Calculations on HfMoN2 [P-6m2] with DFT (r2SCAN) yield a volume of 12.6 Å³ per atom.
With PET-MAD-S 1.6 (machine-learned potential), we obtain for YGa5N6 [P3m1] a volume of 12.4 Å³ per atom.